Compound; Space group; System; Theory; Result
CaAs; P-62m; -; HSE06 + spin-orbit coupling; "intrinsic Seebeck coefficient along the a axis at room temperature 382 uV/K; intrinsic Seebeck coefficient along the a axis at 600 K 287 uV/K; intrinsic Seebeck coefficient along the a axis at 900 K 270 uV/K; Sc (undoped, 300 K) -494 uV/K; Sc (undoped, 600 K) -352 uV/K; Sc (undoped, 900 K) -304 uV/K"
UVO₅; Pbcm; at 300 K; r2SCAN+U; "phononic part of the thermal conductivity 6.4 W/m·K; lattice contribution to thermal conductivity in the isotopically pure limit 6.4 W/m·K; lattice thermal conductivity at a grain size of 100 nm 4.9 W/m·K; phonon thermal diffusivity 2.6 mm²/s; ρc_v 2.43 MJ/(m³ K); heat-capacity-weighted anharmonic phonon linewidth as a percentage of frequency 2.6"